Q: What does one-shot HSE06 on r²SCAN+rVV10 orbitals and geometries give for a freestanding HfO<sub>2</sub> membrane with (011) faces and 8 cation layers, derived from the polar oIII polymorph (Pca2_1) (polar axis c, with 1 × (O added as a peroxide) on each face per 37 Å² cell) (remark: not checked against measurements; includes the effect of the field from its faces' net charge; it may have no barrier to the lower form; only metastable)?
A: The slab energy in excess of the bulk crystal and free O<sub>2</sub> at 0 K, divided by the total area of both surfaces is 1.843 J/m2 and the excess energy over the bulk monoclinic (P21/c) polymorph and free O<sub>2</sub> molecules at 0 K is 605.9 meV per cation.